DFT results

Task: estimate the r2SCAN+U result for AlMn<sub>2</sub>CuO<sub>6</sub> (C2/c, monoclinic).
Answer: shear modulus 51 GPa and elastic modulus 132 GPa

Q: What does r2SCAN+rVV10 give for HfZnMgS<sub>4</sub> (P4<sub>1</sub>22, tetragonal)?
A: The shear modulus is 36 GPa and the elastic modulus is 94 GPa.

Task: estimate the GGA-PBEsol result for Ba<sub>4</sub>Ge<sub>3</sub>O<sub>10</sub> (C2/c, monoclinic).
Answer: shear modulus 24 GPa and elastic modulus 64 GPa

Q: What does r2SCAN meta-GGA give for cubic double perovskite barium yttrium tantalate?
A: The shear modulus is 88 GPa and the elastic modulus is 221 GPa.

Q: What does r2SCAN meta-GGA give for Ag<sub>4</sub>Si<sub>5</sub>O<sub>12</sub> (I-4, tetragonal)?
A: The shear modulus is 15 GPa and the elastic modulus is 37 GPa.

Q: What does r2SCAN+rVV10 give for PbSb<sub>2</sub>P<sub>6</sub>O<sub>22</sub> (R-3, rhombohedral)?
A: The shear modulus is 43 GPa and the elastic modulus is 104 GPa.

Q: What does r2SCAN meta-GGA give for NiZnAg<sub>2</sub>O<sub>4</sub> (C2/c, monoclinic)?
A: The shear modulus is 42 GPa and the elastic modulus is 116 GPa.

Task: estimate the r2SCAN meta-GGA result for Ti3MoGe4Sb4 (C2/m).
Answer: shear modulus 89 GPa and elastic modulus 212 GPa

Q: What does r2SCAN+rVV10 give for Zn<sub>2</sub>Bi<sub>2</sub>Sb<sub>4</sub>Te<sub>4</sub>Se<sub>2</sub>S<sub>5</sub> (P-3m1, trigonal)?
A: The shear modulus is 20 GPa and the elastic modulus is 50 GPa.

Q: What does r2SCAN meta-GGA give for VNb<sub>10</sub>TiB<sub>24</sub> (P-3m1, trigonal)?
A: The shear modulus is 215 GPa and the elastic modulus is 514 GPa.

Task: estimate the r2SCAN meta-GGA result for GdMg11TiSi11O36 (Pm).
Answer: shear modulus 111 GPa and elastic modulus 284 GPa

Q: What does GGA-PBEsol give for Al<sub>3</sub>MoVSi (Pc, monoclinic)?
A: The shear modulus is 58 GPa and the elastic modulus is 154 GPa.